Simulation summary

crystal & space group & case & method & remark & result \\
\hline
rhombohedral NbLiO3 & R3c & substitutional boron impurity at the oxygen site (B_O), at the chemical-potential limit giving the lowest formation energy, Δμ(B) = -1.21 eV, Δμ(O) = -3.56 eV (elemental references) & r²SCAN with HSE06 band edges & an unsure finite-size correction; not checked against measurements & E_form at the VBM (q = +5) -15.54 eV; energy of defect formation with the Fermi level at the gap centre -2.96 eV \\
zircon-type HfSiO4 & - & substitutional sulfur impurity at the oxygen site (S_O), at the chemical-potential limit giving the lowest formation energy, Δμ(S) = 0 eV, Δμ(O) = -3.12 eV (elemental references) & r²SCAN with HSE06 band edges & not checked against measurements & E_form at the VBM (q = +3) -1.48 eV; E_form at the VBM (q = +2) -0.73 eV; E_form at the VBM (q = +1) 0.93 eV; E_form at the VBM (q = 0) 2.60 eV; E_form at the VBM (q = -1) 9.11 eV; E_form at the VBM (q = -2) 14.71 eV \\